Computed values

At the DFT (r2SCAN) level, La$_2$Au$_4$GeBi [P-3m1] shows a V$_{zz}$ at the La nucleus of 1.48 ×10²¹ V/m², an asymmetry parameter η of the La EFG tensor of 0.00, a La quadrupolar coupling constant C$_Q$ (absolute value) of 7.38 MHz, a highest NQR transition frequency for La of 1.58 MHz, a V$_{zz}$ at the Ge nucleus of -10.2 ×10²¹ V/m² and an asymmetry parameter η of the Ge EFG tensor of 0.00.